Calculated properties

[ωB97M-V//ωB97X-D3(BJ)] the gas-phase dissociation CF3NF2⁻ (much stretched) → CF3⁻ + NF2, parent molecule: pentafluoromethylamine (remark: not checked against measurements): energy of dissociation at 0 K = 2.55 eV
[ωB97M-V//ωB97X-D3(BJ)] ZrH⁻ + O dissociation channel of isolated Zr(O)H⁻ (remark: not checked against measurements): energy of dissociation at 0 K = 8.29 eV